PBE+U gives Fe4V3YO12 [C2/m] a largest spin moment on one atom of 4.270 μB.

DFT (PBE) gives chromium(III) nitride [I4/mmm] (biaxial ε_∥ = +1%, (001) plane) a largest spin moment on one atom of 2.127 μB. In experiments on unstrained CrN (orthorhombic, Pnma), the ordered moment is 2.4 μB (for Cr).